Computed values

At the PBEsol level, Ba replacing La in LaY2AlC (P2/m, no. 10) (sublattice concentration 1/6) shows a density of states within about 0.4 eV of the Fermi level of 0.662 states/eV per atom.
At the PBEsol level, Hf2Au8Zn (Immm, no. 71) (remark: without LO-TO splitting) shows a highest zone-center phonon frequency of 232 cm-1.